[MS2] LiRhSe2 (P-3m1), (10-10) surface, 9.8 Å film: conduction band minimum below the vacuum level = 5.2 eV